DFT results

Calculations on the reaction O-SiF3* + H2O → O-SiF2(OH)* + HF (co-reactant's ligand exchange; following O-H* + SiF4 → O-SiF3* + HF; the grafted Si is bonded to one O of the surface) on α-cristobalite SiO$_{2}$(101) with a single-silanol surface concentration of 4.9 × 10¹⁴ cm⁻² (1.63 nm² cell) with RPBE//r²SCAN+rVV10 (remark: not checked against measurements) yield an adsorption energy before reaction (negative if bound) of -0.40 eV, a reaction energy (from the separated reactants to the separated products) of 0.30 eV, a reaction energy (from the separated reactants to the separated products, at the best site found) of 0.21 eV, a reaction energy (from the separated reactants to the adsorbed products, before desorption) of -0.04 eV and a desorption energy of the gaseous product of 0.34 eV.
With HSE06-D3(BJ)//r²SCAN+rVV10 with a ωB97M-V cluster correction, we obtain for the reaction In(CH3)3(g) → In(CH3)2* + CH3* (dissociative adsorption) at the two atoms of one dimer (bare Ge and bare Ge) on H-terminated Ge(001)-(2×1) except at the reaction site (2.56 nm² cell) (remark: not checked against measurements) an adsorption energy before reaction (negative if bound) of -0.85 eV and a reaction energy (from the separated reactants to the product) of -2.63 eV.